Crystal & Symmetry & System & Theory & Remark & Result \\
\hline
gaseous SbMe2(NHtBu)⁺ & - & doublet, cation of: (tert-butylamido)dimethylantimony & ωB97X-D3(BJ) & - & highest Hirshfeld spin population on one methyl ligand 0.11; Hirshfeld spin population on the tert-butylamino group 0.46 \\
monoclinic HfO2 & P21/c, no. 14 & pair made of an aluminum-for-hafnium substitution and an indium-for-hafnium substitution, charge -1, spin 1/2, about C1 symmetry, nucleus: O with 3 Hf at 2.10 to 2.14 Å and 1 O at 2.15 Å, 2.15 Å from the atom with the most spin & hybrid DFT (HSE06) & this charge is never the stable one & smallest-magnitude principal value of the ¹⁷O hyperfine tensor -9.59 MHz; intermediate-magnitude principal value of the ¹⁷O hyperfine tensor -10.0 MHz; principal component of A(¹⁷O) with the largest absolute value -195 MHz; core spin-polarisation contribution to A_iso(¹⁷O) 52.5 MHz \\
amorphous mixed oxide of indium, gallium and zinc in the atomic proportions 2:3:1 & - & Ga atom (bonded to 5 O; 2.39 Å from the defect) at interstitial H (charge +1; as a hydroxyl; nearest metals Ga at 2.4 Å, Ga at 2.5 Å, Ga at 2.9 Å, Ga at 2.9 Å and In at 3.4 Å) & DFT (r2SCAN) & not checked against measurements; a learned potential made the glass; without the cell's charged background, about 0.2 eV higher per unit of positive charge; with the core hole its sign may differ & Ga 1s XPS binding energy shift (initial-state approximation) referenced to the mean of all Ga sites in the defect-free film -0.06 eV; initial-state gallium 1s core-electron binding energy minus that of the same atom without the defect 0.14 eV \\
Cl-doped ZnTe (F-43m, 5.6×10²⁰ cm⁻³, 3.12% of Te sites substituted) & - & periodic array of neutral dopants, at the undoped r2SCAN+rVV10 lattice, no spin-orbit coupling & TASK on r2SCAN geometries & the same calculation in HSE06 missed its lab check & Burstein–Moss shift of the undoped host at the same electron concentration in the rigid-band approximation 0.527 eV; electron effective mass from the plasma frequency (undoped host, rigid bands, same n) 0.271 m₀; unscreened intraband plasma energy ħω_p of the dopant-free host with the Fermi level rigidly shifted to the same electron density 1.68 eV \\
amorphous In-Zn-O with In:Zn = 1:3 & - & Zn atom (neighbours O at 1.91, 1.99 and 2.07 Å; H at 1.62 Å; nearest metal Zn at 2.74 Å; 1.62 Å from the defect) at interstitial H (charge -1; as H on metal; nearest metals Zn at 1.6 Å, Zn at 1.7 Å, Zn at 2.0 Å, Zn at 2.6 Å and Zn at 3.4 Å) & DFT (r2SCAN) & such values missed their lab check; a learned potential made the glass; usually not the lowest form at this charge; the sign means little, as η is near 1 & ⁶⁷Zn quadrupole coupling constant (C_Q) -19.2 MHz; η_Q 0.97 \\
F migration (outward) at ScSi(010) (Sc termination) & - & axes c < a < b, the most weakly bound atom of an adsorbed layer of 5.2 F atoms/nm² (3 per cell), with the others left on the surface, from its most stable site up to 2.15 Å deep to that on the surface & BEEF-vdW on rescaled rev-vdW-DF2 geometries & not checked against measurements; a lower route may have been missed; the saddle leads to a state with another adatom moved & energy barrier for the entire pathway, neglecting zero-point vibrational energy 0.13 eV \\
the reaction (CH3)2NNH2* → N(CH3)2* + NH2* on Ir(111) precovered with 7.8 NH per nm² & - & 1.03 nm² cell & optB88-vdW//rev-vdW-DF2 & the same calculation in rev-vdW-DF2 missed its lab check on clean surfaces' barriers; the layer has a lower arrangement that the search missed; any barrier to entering the layer is left out & transition-state energy referenced to the vapour-phase reactant -0.07 eV \\
amorphous mixed oxide of indium, gallium and zinc in the atomic proportions 2:1:1 & - & H atom (neighbours Zn at 1.67 Å (which has 3 O), In at 1.83 Å (4 O); nearest O at 2.32 and 2.72 Å) at an O vacancy with one H 3.4 Å away (charge 0; as H on metal; the missing O was bonded to 3 In and 1 Zn; the metals nearest to the vacant site are Ga at 1.7 Å, In at 1.8 Å, In at 2.3 Å, Zn at 2.9 Å and In at 3.6 Å) & HSE06 on r2SCAN geometries & not checked against measurements; a learned potential made the glass; this form is never the stable one in HSE06 & isotropic hyperfine constant A_iso of ¹H 9.6 MHz; smallest-magnitude principal value of the ¹H hyperfine tensor 8.0 MHz; A_mid(¹H) (hyperfine principal value of intermediate magnitude) 8.6 MHz; A_max(¹H) (hyperfine principal value of largest magnitude) 12.1 MHz \\